{"compound": "Sn3GeC2", "space_group": "Imm2", "method": "PBE", "ΔEf [eV atom⁻¹]": 0.7}
{"compound": "SnCuO2", "system": "2D slab, -1.2% in-plane uniaxial strain perpendicular to the shortest lattice vector", "method": "PBE+D3(BJ)", "remark": "doubtful", "DOS near EF (about ±0.2 eV) [states/eV per atom]": 0.238, "strain energy [meV per atom]": 0.986}
{"compound": "Hf2Si3C5", "space_group": "R3m, no. 160", "system": "biaxially strained by +1% in the (0001) plane", "method": "PBE", "harmonic mean of the directional hole effective masses [m₀]": 0.491, "strain energy [meV per atom]": 2.629, "avg. in-plane stress (+ = tension) [GPa]": 3.319}
{"compound": "BaSc2B2O7", "space_group": "R32", "method": "LDA", "remark": "doubtful", "harmonic mean of the directional hole effective masses [m₀]": 2.148}